Computed values

* Ba2Zn2GeSn (space group P-6m2): PET-MAD-S 1.6 (machine-learned potential) volume per atom 29.5 A^3/atom
* MgSnSi2O6 (space group R3), free-standing 2D crystal, 2 layers: HSEsol (remark: doubtful) ionization potential (IP) 4.26 eV
* Sc3Hf3MnTeSe (space group P-6): rVV10 mean density of states in a window of roughly ±0.4 eV centred on E_F 1.002 states/eV per atom, spin polarization near E_F -0.60 %, max. Γ phonon freq. (computed cell) 231.6 cm-1, maximum spin magnetic moment on a single atom 0.758 μB, MAE per atom (> 0 for easy axis) -0.029 meV atom⁻¹, uniaxial magnetocrystalline anisotropy constant K_u (positive for easy axis) -0.225 MJ/m³
* W2Cr2CN3 (space group P-6m2), B substituting for C, 1 in 4: PBEsol+DMFT largest screened d-shell local moment in the paramagnetic phase 0.297 μB, largest unscreened (instantaneous) d-shell local moment 1.931 μB
* Fe5NiAl6(010) surface (space group Cmmm), 12.1 Å film: r2SCAN mean density of states in a window of roughly ±0.2 eV centred on E_F 0.557 states/eV per atom, spin polarization near E_F -12.45 %, maximum spin magnetic moment on a single atom 2.479 μB
* InGa3PSb3(010) surface (space group P1), 10.7 Å film: r2SCAN electron affinity 4.05 eV
* In5AlAs6 (space group P-1), neutral aluminum interstitial (Al_i), 36-atom cell: PBEsol mean density of states in a window of roughly ±0.4 eV centred on E_F 0.416 states/eV per atom
* VSnS2Se2 (space group Pm): MACE-MPA-0 (machine-learned potential) (remark: doubtful: it includes the strain energy of another functional's geometry) E_form -0.50 eV atom⁻¹
* LaPdIn2, (001)-cut slab, about 11 Å thick, with Cd for the outermost In: PBEsol workfunction 3.90 eV
* NiSeO3 (space group Pnma), (100) surface, 8.8 Å film: HSE06 (remark: not the ground state) ionization potential (IP) 7.68 eV
* RhCo3Pt, (11-20) film, about 8 Å thick: BEEF-vdW workfunction 4.87 eV
* Ta2NbTe4 (space group Pm): PBEsol volume per atom 25.0 A^3/atom